Computed values

rock salt neodymium monosulfide, +1.2% uniaxial strain along [001]; PBEsol; net magnetic moment: 1.8 μB per atom
beta-silicon nitride, at 16 GPa; PET-MAD-S 1.6 (machine-learned potential); lowest optical phonon at the zone centre (negative if imaginary): 168.5 cm⁻¹